First-principles data

Within DD-PBE0 on HSE06 geometries, interstitial Ir in low quartz (SiO2) (charge +1, spin 1, about C2 symmetry, nucleus: Ir with 2 O at 2.08 Å, part of the defect and with the most spin) (remark: transition-metal guests' couplings missed their lab check; much of the isotropic part may be the PAW potential's error; the PAW potential made test molecules' isotropic parts too large; the orbital term is left out, and may be large; the isotropic part lacks core polarization) is found to have an isotropic ¹⁹³Ir hyperfine coupling a of 397 MHz.